Simulation summary

r2SCAN+rVV10 predicts that Ba3Zn2Ga4 (10-16) in P-6m2, no. 187 has a surface energy of 0.8 J/m². r2SCAN meta-GGA predicts that CaNdYBeO5 in Pna21 (remark: 4f moments left out) has a magnetic moment of 0.0 μB per atom. G0W0 with spin-orbit coupling gives TeO2 (tellurium(IV) oxide) in P212121, no. 19 a calculated band gap of 4.6 eV. Experimentally, TeO2 (α, P41212) has an optical gap of 3.75 eV. r2SCAN meta-GGA gives Ca9Pb3O2 in P-3m1, no. 164 a bulk modulus of 46 GPa. isotropic Eliashberg theory in r2SCAN gives KSc3Se4 in P63/mmc, no. 194 a superconducting temperature by isotropic Eliashberg theory of 2.5 K. HSEsol gives sulvanite-type copper tantalum selenide a formation energy of -0.6 eV per atom. Boltzmann equation in r2SCAN gives Ca4Bi2O9 in P-3c1, no. 165 a share of the lattice thermal conductivity that is tunnelling between modes at 300 K by the Boltzmann equation in r2SCAN of 6.70 %, a ratio of the best direction's lattice thermal conductivity to the worst's at 300 K by the Boltzmann equation in r2SCAN of 1.15, a lattice thermal conductivity in its worst direction at 300 K by the Boltzmann equation in r2SCAN of 5.36 W/(m K), a mean width of the phonons, as a share of their frequency, at 300 K by the Boltzmann equation in r2SCAN of 1.81 %, a mean lattice thermal conductivity at 300 K by the Boltzmann equation in r2SCAN of 5.90 W/(m K) and a mean lattice thermal conductivity in r2SCAN at 300 K in grains of 20 nm of 1.99 W/(m K). r2SCAN with the coupling to phonons predicts that Sc2ZrN3 in P-3m1, no. 164 (spin-orbit: if heavy) has a Sommerfeld coefficient γ in r2SCAN, with any correction for spin-orbit coupling of 3.16 mJ/(mol K²). isotropic Eliashberg theory in r2SCAN predicts that Zr2TiC3 in Immm, no. 71 (spin-orbit: if heavy) has a superconducting temperature by isotropic Eliashberg theory of 0.0 K. HSE06 hybrid DFT predicts that BeCdGe2Sb4 in I-4, no. 82 has a calculated band gap of 0.5 eV. the Boltzmann equation for a metal (r2SCAN, scaled by Ziman's formula, with PBEsol's spin-orbit correction) predicts that Ta4N5 in I4/m, no. 87 has a phonon-limited resistivity at 77 K by Ziman's formula in r2SCAN, with any correction for spin-orbit coupling of 16.42 μΩ cm. r2SCAN meta-GGA predicts that MoOs3 (10-10) in P63/mmc, no. 194 has a work function of 5.0 eV.